First-principles data

DFT-r2SCAN run on InNa3Sb2 in P2_1/c finished: E_f = -0.53 eV atom⁻¹
optB88-vdW run on Sn2Ni2ScLa in P-3m1 finished: E_f = -0.63 eV atom⁻¹
DFT-HSE06 run on HgS in P4_2/mnm (remark: doubtful: it includes the strain energy of another functional's geometry) finished: E_f = -0.22 eV atom⁻¹ [experimental value: HgS (α (cinnabar), P3121): formation enthalpy = -58.2 kJ/mol, or -0.302 eV/atom (298 K)]
DFT-PBEsol run on HgCu2SiTeS3 in Cm finished: E_f = -0.32 eV atom⁻¹
DFT-PBEsol run on CuFeS2 in I-42d (remark: not the ground state; doubtful) finished: E_f = -0.33 eV atom⁻¹ [experimental value: formation enthalpy = -190.4 kJ/mol, or -0.4933 eV/atom (tetragonal, 298 K)]
WC run on ordered Mg0.2Hg0.6Zn0.2Te in R3m (remark: doubtful: it includes the strain energy of another functional's geometry) finished: E_f = -0.29 eV atom⁻¹
DFT (LDA) run on Ga2AlIr3Sr3Ba3 in Cm (remark: doubtful: it includes the strain energy of another functional's geometry) finished: E_f = -0.39 eV atom⁻¹
DFT (LDA) run on CdPb3S2Se2 in R-3m (remark: doubtful: it includes the strain energy of another functional's geometry) finished: E_f = -0.52 eV atom⁻¹
r2SCAN+rVV10 run on SrNiGe3 in I4mm finished: E_f = -0.49 eV atom⁻¹
MACE-MPA-0 (machine-learned potential) run on ReMo4S9Te in Cm (remark: doubtful: it includes the strain energy of another functional's geometry) finished: E_f = -0.70 eV atom⁻¹
BLYP run on CrTi2 in I4/mmm (remark: doubtful: it includes the strain energy of another functional's geometry) finished: E_f = 0.03 eV atom⁻¹
SevenNet-l3i5 (machine-learned potential) run on Pb3SnGeSi in Cm finished: E_f = 0.24 eV atom⁻¹